Crystal; Symmetry; System; Functional; Remark; Theoretical band gap [eV]; experimental value
V2Ir3Al; P4/mmm; (110) surface, 7.9 Å film; r2SCAN+SOC; -; 0.00; -
CuKTe; P-6m2; (11-20)-oriented surface, film thickness 15.4 Å; hybrid DFT (HSE06); -; 1.88; -
InPtRhSc; I-4m2; -; mBEEF; -; 0.00; -
MoNiP; Pnma; -; hybrid DFT (HSE06); -; 0.00; MoNiP (Fe2P type, P-62m): band gap 0 eV (a metal, no gap)
ordered CdSe0.5Te0.5; Cm; -; PBEsol0; -; 1.55; -
Bi2S2Te; R3m; -; HSE06+D3; -; 1.25; -
MnInF3; Ama2; (100)-oriented surface, film thickness 4.1 Å; HSEsol; not the ground state; 4.12; -
FeSb2O6; -; (100) film, about 9 Å thick, with S for the outermost O; HISS; doubtful: the run may have ended in a false, metastable or unconverged electronic or spin state; 0.43; -
Co2Ni2InSnSb2; Pmm2; -; DFT (PBEsol); -; 0.00; -
MoZr2B6; P6/mmm; (10-10)-oriented surface, film thickness 18.6 Å; SG4; -; 0.00; -
AgTi2Zr3; P4/mmm; (110)-oriented surface, film thickness 8.7 Å; hybrid DFT (HSE06); -; 0.00; -
YFeB; P4/nmm; (100) surface, 3.5 Å film; PBEsol+DMFT; -; 0.00; -
RbTlS; C2/m; (110) surface, 16.8 Å film; HISS; -; 2.07; -
ordered Cd0.5Zn0.5O; Pna21; -; HSEsol; -; 1.51; -
indium sulfide; Cm; 2D slab, 3 monolayers; mTASK; -; 2.14; bulk In2S3 (β, I41/amd): band gap 2.1 eV (indirect)
Ti3Sc; Pmmn; (001)-oriented surface, film thickness 15.7 Å; hybrid DFT (HSE06); -; 0.00; -